Mo [Im-3m, no. 229], tensile loading in the [111] direction, uniaxial stress state by r2SCAN meta-GGA (remark: not checked against measurements; in r2SCAN an instability sets in before the peak) -> nominal tensile strain at the stress maximum 25 %
the gas-phase reaction ZrCp(NMe2)3 + NH3 → Zr(NH2)(NMe2)3 + CpH by r2SCAN-D4//PBE0-D3(BJ) (remark: not checked against measurements; the barrier from the reactants' complex may be much higher) -> Δ‡H (one step, 298 K, from separated reactants) 102.0 kJ/mol
reduced-density amorphous InGaZnO4 (ρ = 4.75 g cm⁻³), In atom (bonded to 5 O at 2.05 to 2.15 Å), quenched structure 6, no defects by HSE06 on r2SCAN geometries (remark: such values missed their lab check, which had only other elements; a learned potential made the glass) -> ¹¹⁵In quadrupolar coupling constant C_Q 172 MHz
adsorbed C2H2 on β-phase Mo2N(001) with a mixed Mo–N termination by detailed balance with unit sticking on r2SCAN+rVV10//rev-vdW-DF2 (remark: the same calculation in rev-vdW-DF2 missed its lab check on binding energies) -> log10 k_des(200 °C) in s⁻¹ -14.6, log10 k_des(300 °C) in s⁻¹ -9.2, log10 k_des(400 °C) in s⁻¹ -5.4
Ir(001)/P4mm-PbTiO3(001)/Ir(001) junction in short circuit, 17 cation planes thick, ending in TiO2, fcc Ir strained to fit the film, abrupt single-domain model by PBEsol with a finer k-mesh on r2SCAN+rVV10 geometries (remark: the same calculation in HSE06 missed its lab check; carriers spilled into the film in r2SCAN+rVV10, so barriers and fields reflect a pinned band edge, not the interface) -> Φ_n (P pointing away from the interface) 0.43 eV, electron injection barrier at the electrode to which the polarization points -0.34 eV, hole barrier height for polarization directed away from the interface 1.22 eV, hole injection barrier at the electrode to which the polarization points 1.99 eV
reaction of H3PO4 with Ga(OH)2(H2O)–SbH2 (model compound for GaSb) that cleaves the Ga–Sb linkage in aqueous solution, 3 additional explicit waters, etchant concentration 1 mol/L, via initial coordination of the entering group to the metal by ωB97M-V/SMD//B3LYP-D4 (remark: this method missed its lab check; includes the metal's uptake of water; the metal may hold too few waters) -> electronic energy of the pre-reaction complex with respect to the separated reactants -98.8 kJ/mol, electronic energy change from the separated reactants to the first transition state (forming the Ga-O bond) -69.5 kJ/mol, electronic energy change from the separated reactants to the first intermediate (metal bearing a new group other than water, bond still intact) -105.4 kJ/mol, relative electronic energy of TS2 (2 H transfers, separated reactants as zero) -1.7 kJ/mol, ΔE_elec (separated reactants → Int2, bond intact, new metal-bound group other than H2O) -42.0 kJ/mol, electronic energy ΔE of the third TS (rupture of the Ga–Sb bond) measured from the isolated reactants -35.6 kJ/mol
ZrO2 with the monoclinic P21/c structure and dual cation substitution by Al (6.25%) and Ta (6.25%), film constrained in plane to the (001) net of the polar phase, biaxially strained by +2%, own lowest-energy orientation, alloy modeled by one Zr28Al2Ta2O64 SQS by r2SCAN meta-GGA (remark: not checked against measurements) -> mean strain-clamped static permittivity, electronic plus ionic 20.3, strain-clamped static permittivity along the film normal, with both the long axis and the twofold axis in the plane of the film 22.9, orientationally averaged ε_∞ 4.80, lowest principal static κ at fixed strain 17.0, intermediate principal value of the clamped static dielectric tensor 21.0, largest principal static ε_r at constant strain 22.9
CoSi2(111) (bare, Si-Co-Si termination), surface Co atom (bonded to 7 Si, and to S of the adsorbate; 0.6 Å below the adsorbate-free surface's top heavy atom) beside intact adsorbed SO2, adsorbed at an areal density of 0.91/nm² by r2SCAN ΔSCF on r2SCAN+rVV10 geometries (remark: its lab check passed, but had no case like this) -> cobalt 2p3/2 core-electron binding energy shift (ΔCEBE) from the same level in the substrate 0.15 eV, initial-state contribution to the Co 2p3/2 core-level shift relative to the substrate peak 0.20 eV, screening component of the substrate-referenced cobalt 2p3/2 binding-energy shift -0.05 eV
gas-phase reaction Pd(guan)2 → Pd(guan) + guan, guan: N,N'-diisopropyl-2-dimethylamidoguanidinato by r2SCAN-D4//PBE0-D3(BJ) (remark: not checked against measurements) -> DH_298 (bond dissociation enthalpy) 339.7 kJ/mol
Si(nPr)Cl3 adsorbed on bare RuO2(110), molecular adsorption, coverage 0.85 nm⁻² by vdW-DF2 (remark: the same calculation in r2SCAN+rVV10 missed its lab check; at best metastable, as a reacted form is lower in r2SCAN+rVV10) -> adsorption energy E_ads (negative = exothermic) -1.08 eV
pair of neutral Y and Pt atoms in vacuum, state: lowest found, energy reference: free atoms by scalar-relativistic Hartree-Fock (remark: not checked against measurements) -> interatomic potential energy U(r) at r = 0.35 Å 10282.6 eV, interatomic potential energy U(r) at r = 0.4 Å 7081.2 eV, interatomic potential energy U(r) at r = 0.45 Å 4968.3 eV, interatomic potential energy U(r) at r = 0.5 Å 3517.2 eV, interatomic potential energy U(r) at r = 0.6 Å 1887.1 eV, interatomic potential energy U(r) at r = 0.7 Å 1094.3 eV
pair of neutral Li and K atoms in vacuum, most stable electronic state found within the spin-unrestricted approach by scalar-relativistic r2SCAN -> expectation value of the S² operator with the atoms 1.2 Å apart 0.00, expectation value of the S² operator with the atoms 1.3 Å apart 0.00, expectation value of the S² operator with the atoms 1.4 Å apart 0.00, expectation value of the S² operator with the atoms 1.5 Å apart 0.00, expectation value of the S² operator with the atoms 1.6 Å apart 0.00, expectation value of the S² operator with the atoms 1.8 Å apart 0.01
a free-standing (001) film of 6 cation layers cut from polar orthorhombic (Pca21) Hf0.5Zr0.5O2, polar axis c, Hf and Zr in alternate planes, 1×2 cell, with 3 × (F⁻ added on the positive face and O replaced by F on the negative face) per 53 Å² cell by r2SCAN+rVV10 (remark: not checked against measurements; includes the effect of the field from its faces' net charge; it may have no barrier to the lower form; only metastable) -> excess stress per surface in the direction of the 5.04 Å cell edge (positive values tensile) 1.80 N/m, half the slab's total excess 2D stress perpendicular to the 5.04 Å lattice vector (tensile positive) 0.72 N/m, absolute in-plane excess shear stress per surface parallel to the 5.04 Å cell edge 1.58 N/m
ZnF2(110) + 1 ZnF2 unit, reaction Zn(acac)* + F* + Hacac(g) → Zn(acac)2* + HF(g) at the added Zn atom (originally bonded to 5 F), cell area 1.65 nm² by r2SCAN+rVV10 (remark: not checked against measurements) -> ΔE of ligand uptake -0.51 eV
O2 on clean TiN(100), molecular adsorption, coverage 0.86 nm⁻² by r2SCAN+rVV10 -> E_def,surf 1.28 eV, deformation energy of the adsorbate 1.07 eV, interaction energy between the distorted adsorbate and distorted surface -5.56 eV, nonlocal dispersion contribution to the adsorption energy -0.14 eV, adsorption-induced change in zero-point energy 0.06 eV, highest harmonic wavenumber of the adsorbate 888 1/cm
Si(100)-(2×1), with one H on each dimer atom, reaction MoO2Br2 → MoOBr2(H)* + O* (in which its Mo-O bond parts, with what it took from the surface in brackets), 1.18 nm² cell by optB88-vdW//r2SCAN+rVV10 (remark: not checked against measurements) -> adsorbed-product state energy with respect to the isolated reactants -1.39 eV
fluorinated monoclinic ZrO2(-111), with 18.0 F per nm², etch step *ZrF4 + HF(g) → *ZrF4-F + H (on 1 O) (HF splitting its H-F bond), at a site with one Zr that starts bonded to O at 1.97, O at 1.99, O at 2.24, F at 2.02, F at 2.07, F at 2.16 and F at 2.36 Å, 1.33 nm² cell by HSE06-D3(BJ)//r2SCAN+rVV10 (remark: the surface is metastable, as it has a lower form) -> computed electronic band gap of the thin slab prior to the step, with surface states included 5.85 eV, HOMO level of the slab before the etch step (E_vac = 0) -10.5 eV, lowest unoccupied orbital energy of the initial slab on the absolute vacuum scale -4.65 eV, computed E_g of the thin slab at the TS, surface states included 5.76 eV
amorphous In-Ga-Zn oxide (In:Ga:Zn = 3:1:1), H atom (neighbours In at 1.82 Å (which has 4 O), In at 1.99 Å (4 O); nearest O at 2.48 and 2.71 Å) at an O vacancy holding one H (charge +1; as H on metal; the missing O was bonded to 3 In; nearest metals In at 2.1 Å, In at 2.1 Å, In at 2.1 Å, Ga at 3.5 Å and In at 3.8 Å) by r2SCAN meta-GGA (remark: such values missed their lab check, which had only other elements; a learned potential made the glass) -> ²H quadrupolar coupling constant (C_Q) 0.065 MHz, η (EFG) 0.13
rutile GeO2 [P42/mnm], N on O's site, charge +2, spin 1/2, about C1 symmetry, nucleus: Ge with 6 O at 1.81 to 1.98 Å, 2.72 Å from the atom with the most spin by HSE06 hybrid DFT (remark: this charge is never the stable one) -> C_Q(⁷³Ge) 14.3 MHz, quadrupole asymmetry parameter 0.41, net spin within the atom's Voronoi cell 0.010 electrons, s-projected spin magnetization within the atom's PAW sphere 0.004 electrons, atomic p spin population ρ_p (PAW sphere) 0.006 electrons, d-orbital spin population in the atom's PAW sphere 0.003 electrons
Ag [Fm-3m, no. 225], In-Rh pair (In on Ag's site and Rh on Ag's site), 108-site supercell, pair separation 2.74 Å, lattice-site separation 2.90 Å, 4 common host neighbors by RPBE on rescaled r2SCAN geometries (remark: the same calculation in r2SCAN missed its lab check on indium's pairs in Cu and Ag) -> E_b (positive if bound) 0.175 eV
a-InGaZnO (In:Ga:Zn = 4:1:1), O atom (bonded to 4 In; to 3 In without the defect; 2.64 Å from the defect) at interstitial H (charge -1; as H on metal; nearest metals In at 1.9 Å, Zn at 2.0 Å, In at 2.0 Å, Ga at 3.2 Å and In at 3.5 Å) by r2SCAN meta-GGA (remark: not checked against measurements; a learned potential made the glass; usually not the lowest form at this charge; without the cell's charged background, about 0.2 eV higher per unit of positive charge; with the core hole its sign may differ) -> initial-state oxygen 1s core-electron binding energy minus its mean value in the film without defects -0.53 eV, initial-state chemical shift of the O 1s XPS binding energy from the same atom's defect-free value -0.06 eV
gaseous InH2I, name: dihydridoiodoindium by PBE0-D3(BJ)//ωB97X-D3(BJ) (remark: not checked against measurements; probably a little low, as the bonds to iodine come out too short) -> EA_v 0.59 eV, vertical detachment energy of the anion 1.99 eV
3C-SiC [F-43m], O on C's site next to a vacancy of Si, 3C polytype, charge -1, spin 1/2, about Cs symmetry, nucleus: C with 4 Si at 1.88 to 1.91 Å, 2.93 Å from the atom with the most spin by r2SCAN on HSE06 geometries -> net spin within the atom's Voronoi cell 0.032 electrons
ligand redistribution SiCl(CH3)3(g) + AlH3(g) → SiH(CH3)3(g) + AlH2Cl(g) by CCSD(T)//ωB97X-D3(BJ) (remark: not checked against measurements) -> enthalpy of reaction at 298 K -51.5 kJ/mol
ZnTe [F-43m, no. 216], Mo interstitial defect (Mo_i) by DD-RSH-CAM (remark: a lower state may be missing; this method missed its lab check on levels) -> ZPL of the conduction-band-to-defect transition (initial charge state +2) 1.77 eV, d_FC (electron capture, initial charge state +2) 0.30 eV, average phonon energy for electron capture in charge state +2 16 meV, lower bound to the Huang-Rhys S factor for electron capture at a centre in charge state +2 18.6, classical CC-diagram barrier to nonradiative electron trapping by a defect of charge +2 1.77 eV, PL peak position for radiative electron capture by the +2 charge state 1.47 eV
a-InGaO (In:Ga = 3:1), In atom (bonded to 5 O at 2.06 to 2.27 Å), quenched structure 2, no defects by r2SCAN with semicore states (remark: such values missed their lab check, which had only other elements; a learned potential made the glass) -> ¹¹⁵In quadrupolar coupling constant C_Q -281 MHz
transfer of one CH3CH(CH2)CH3 group from adsorbed Al(CH3CH(CH2)CH3)2(acac) to the Al/Ir-terminated IrAl(110) surface to leave adsorbed Al(CH3CH(CH2)CH3)(acac), acac: acetylacetonate by r2SCAN+rVV10//rev-vdW-DF2 (remark: this method puts whole depositions too far uphill) -> reaction energy for separately adsorbed reactants and products -1.14 eV
La-doped wurtzite AlN with La on 4.17% of cation sites, stress-free, single Al46La2N48 special quasirandom structure, collective polarization reversal through the hexagonal-BN-like intermediate by r2SCAN+rVV10 -> V_TS per cation 20.34 Å³, axial ratio c/a at the transition state 1.277, computed E_g (at the transition state) 3.38 eV
gas-phase NH3 activation by Ir(CH2CHCH2)(CO)3 through oxidative addition to yield IrH(CH2CHCH2)(NH2)(CO)3 by transition-state theory with Eckart tunneling on ωB97M-V//ωB97X-D3(BJ) (remark: this method missed its lab check on rates; may be far slower at low pressure) -> decadic logarithm of the fraction of reactive collisions in the infinite-pressure limit at 100 °C -29.1, decadic logarithm of the fraction of reactive collisions in the infinite-pressure limit at 200 °C -23.9, decadic logarithm of the fraction of reactive collisions in the infinite-pressure limit at 300 °C -20.4, decadic logarithm of the fraction of reactive collisions in the infinite-pressure limit at 400 °C -17.9
m-HfO2, F interstitial defect (F_i), charge -1, atom: O with 3 Hf at 2.06 to 2.11 Å, 1 F at 2.25 Å and 2 O at 2.47 to 2.64 Å, 2.2 Å from the defect by r2SCAN meta-GGA -> ground-state Bader charge of O -1.27 e, Δq_Bader(O) relative to the pristine bulk 0.02 e
the aqueous cleavage of the Si-C bond of Si(OH)3-CH=CH2 (a cluster model of a low-k film, as made or after a plasma) by F⁻, 3 further explicit waters, etchant at 1 mol/L, associative path by LC-ωPBE-D3(BJ)/SMD//B3LYP-D4 (remark: this method missed its lab check; the change with temperature is unreliable) -> log10 of the Eyring rate constant per bond (s⁻¹) at 80 °C and 1 M etchant -12.2
clean (010)-oriented NiSi surface (Pnma convention, b shorter than a and c), surface Si atom (bonded to 4 Ni and Si, and to Cl of the adsorbate; 0.1 Å above the adsorbate-free surface's top heavy atom; one of 3 alike) beside reacted InCl3 (split into In (on Ni) and 3 × Cl (on Si)), adsorbed at an areal density of 0.89/nm² by RPBE ΔSCF on r2SCAN+rVV10 geometries (remark: its lab check passed, but had no case like this; the thin slab distorts; the surface is metastable, as it has a lower form; other products may be lower) -> silicon 2p3/2 electron binding energy below the Fermi level after calibration against a single experimental peak 99.99 eV, silicon 2p3/2 core-electron binding energy shift (ΔCEBE) from the same level in the substrate 0.31 eV